Q: What does LDA give for a sheet of AlNbAs2Br2 (+1.6% biaxial strain in its plane) (remark: doubtful)?
A: The conduction band minimum below the vacuum level is 5.2 eV.

Q: What does r²SCAN give for a 2D sheet of Sb4Se5S (+1.6% uniaxial strain in its plane, at right angles to a shortest lattice vector, other dimensions held)?
A: The conduction band minimum below the vacuum level is 4.6 eV.

Task: estimate the HSE03 result for a 2D sheet of Sn2Ge2SeTe3 (remark: doubtful: the step to a band edge, which was taken from another method's bands, may not hold here).
Answer: conduction band minimum below the vacuum level 3.6 eV

Task: estimate the PBEsol result for a 2D sheet of BiTeCl (+1.6% uniaxial strain along a shortest lattice vector) (remark: doubtful).
Answer: conduction band minimum below the vacuum level 4.2 eV

Task: estimate the PBEsol+U result for a sheet of NiV2O6 (+1.5% biaxial strain in its plane).
Answer: conduction band minimum below the vacuum level 4.4 eV

Task: estimate the HSE06 result for a 2D sheet of BiSb3S6 (+0.8% biaxial strain in its plane).
Answer: conduction band minimum below the vacuum level 5.0 eV

Q: What does HSE06@PBE give for a sheet of Al2BN3?
A: The conduction band minimum below the vacuum level is 1.8 eV.

Q: What does PBE0@PBE give for a 2D sheet of InSe (+2.4% uniaxial strain in its plane, at right angles to a shortest lattice vector)?
A: The conduction band minimum below the vacuum level is 4.1 eV.

Q: What does PBEsol give for a sheet of CrGeTe3?
A: The conduction band minimum below the vacuum level is 4.7 eV.

Task: estimate the r²SCAN result for a sheet of Sb2SeTe2 (-0.75% uniaxial strain along a shortest lattice vector) (remark: doubtful).
Answer: conduction band minimum below the vacuum level 4.1 eV

Q: What does PBEsol+D3 give for a 2D sheet of In2SeS?
A: The conduction band minimum below the vacuum level is 4.3 eV.

Q: What does LDA give for a 2D sheet of Cr4S3OBr4 (remark: doubtful)?
A: The conduction band minimum below the vacuum level is 5.4 eV.

Task: estimate the PBE0@PBE result for a 2D sheet of BiSbS3 (+2.4% biaxial strain in its plane).
Answer: conduction band minimum below the vacuum level 4.7 eV

Task: estimate the HSE06+D3(BJ) result for a 2D sheet of AgP2BiTe6 (remark: doubtful).
Answer: conduction band minimum below the vacuum level 4.4 eV

Q: What does LDA give for a 2D sheet of ScBiTe3 (remark: doubtful)?
A: The conduction band minimum below the vacuum level is 3.5 eV.

Q: What does PBE give for a 2D sheet of MoSSe (remark: doubtful)?
A: The conduction band minimum below the vacuum level is 4.5 eV.

Q: What does LDA give for a 2D sheet of Zr2HfS6 (+3% uniaxial strain in its plane, at right angles to a shortest lattice vector, other dimensions held)?
A: The conduction band minimum below the vacuum level is 5.5 eV.

Task: estimate the PBEsol result for a sheet of AgCrP2Se6 (+3.6% uniaxial strain in its plane, at right angles to a shortest lattice vector).
Answer: conduction band minimum below the vacuum level 4.5 eV

Q: What does PBE+D3 give for a 2D sheet of ZnCd2Cl6 (+3.6% biaxial strain in its plane)?
A: The conduction band minimum below the vacuum level is 4.2 eV.

Task: estimate the WC result for a 2D sheet of HfSnO3.
Answer: conduction band minimum below the vacuum level 2.0 eV

Task: estimate the LDA result for a 2D sheet of PtSn2SSe5 (+4.5% biaxial strain in its plane) (remark: doubtful).
Answer: conduction band minimum below the vacuum level 5.2 eV

Task: estimate the optB88-vdW result for a 2D sheet of GeS (on the lattice of GeSe).
Answer: conduction band minimum below the vacuum level 3.7 eV

Task: estimate the r²SCAN result for a 2D sheet of SnBrI (remark: doubtful).
Answer: conduction band minimum below the vacuum level 4.0 eV

Task: estimate the PBE+SOC result for a 2D sheet of Ge2SSe (+1% biaxial strain in its plane).
Answer: conduction band minimum below the vacuum level 3.4 eV

Task: estimate the TPSS result for a 2D sheet of Bi3Sb3Se2STe6 (remark: doubtful).
Answer: conduction band minimum below the vacuum level 4.9 eV

Task: estimate the PBE result for a 2D sheet of PtSe2.
Answer: conduction band minimum below the vacuum level 4.3 eV

Task: estimate the PBEsol result for a 2D sheet of PtSnTe4 (+3.6% biaxial strain in its plane).
Answer: conduction band minimum below the vacuum level 4.9 eV

Task: estimate the PBE result for a 2D sheet of VS2.
Answer: conduction band minimum below the vacuum level 5.9 eV

Task: estimate the PBE result for a 2D sheet of PtSnS4.
Answer: conduction band minimum below the vacuum level 4.8 eV

Task: estimate the HSE03 result for a 2D sheet of Cd2SSe (remark: doubtful).
Answer: conduction band minimum below the vacuum level 4.3 eV

Task: estimate the rSCAN result for a 2D sheet of SnGeBi4Te8.
Answer: conduction band minimum below the vacuum level 4.2 eV

Task: estimate the HSE06 result for a 2D sheet of SnCdBr6.
Answer: conduction band minimum below the vacuum level 5.0 eV